Computed values

1. orthorhombic BaSr$_{3}$O$_{8}$ [Fmmm, No. 69]: DFT-PBEsol E$_{mix}$ (ref. SrO$_{2}$ and BaO$_{2}$, both Immm) 7.766 meV/atom